compound & space group & method & result \\
\hline
cubic molybdenum trifluoride (MoF3) & Pm-3m & r2SCAN+U & Mo 4d electron count per atom (filled states) 3.8; Mo 4d-band center vs. VBM (occupied states) -2.36 eV; F 2p electron count per atom (filled states) 5.6; F 2p-band center vs. VBM (occupied states) -4.54 eV \\
Sc4Ir3Pd & P4/mmm & r²SCAN & Sc 3d electron count per atom (filled states) 1.8; mean energy of the filled scandium 3d states measured from the Fermi level -3.01 eV; Ir 5d electron count per atom (filled states) 8.1; mean energy of the filled iridium 5d states measured from the Fermi level -3.14 eV; Pd 4d electron count per atom (filled states) 9.3; mean energy of the filled palladium 4d states measured from the Fermi level -3.89 eV \\
GdMo2SbO9 & C2/c & r²SCAN & Gd 5d electron count per atom (filled states) 1.1; Gd 5d-band center vs. VBM (occupied states) -3.39 eV; Gd 4f electron count per atom (filled states) 7.0; Gd 4f-band center vs. VBM (occupied states) -2.63 eV; Mo 4d electron count per atom (filled states) 3.4; Mo 4d-band center vs. VBM (occupied states) -4.26 eV \\
rhombohedral Ti3Rh3Ga2 & R3m & r²SCAN & Ga 4p electron count per atom (filled states) 2.5; mean energy of the filled gallium 4p states measured from the Fermi level -3.77 eV \\
Sr3YRhO6 & R-3c & r²SCAN & Y 4d electron count per atom (filled states) 1.3; Y 4d-band center vs. VBM (occupied states) -3.37 eV; Rh 4d electron count per atom (filled states) 7.3; Rh 4d-band center vs. VBM (occupied states) -2.38 eV; O 2p electron count per atom (filled states) 5.1; O 2p-band center vs. VBM (occupied states) -2.92 eV \\
triclinic Pb(AsF6)F & P-1 & r2SCAN+rVV10 & Pb 6s electron count per atom (filled states) 1.9; Pb 6s-band center vs. VBM (occupied states) -3.74 eV; Pb 6p electron count per atom (filled states) 0.6; Pb 6p-band center vs. VBM (occupied states) -2.82 eV; As 4s electron count per atom (filled states) 0.6; As 4s-band center vs. VBM (occupied states) -9.67 eV \\
tetragonal NiRu2Ga3 & P4/mmm & r²SCAN & Ga 4p electron count per atom (filled states) 2.1; mean energy of the filled gallium 4p states measured from the Fermi level -4.25 eV \\
La3Pt4In4 & Immm & r²SCAN & In 5s electron count per atom (filled states) 1.1; mean energy of the filled indium 5s states measured from the Fermi level -5.97 eV; In 5p electron count per atom (filled states) 2.0; mean energy of the filled indium 5p states measured from the Fermi level -3.04 eV \\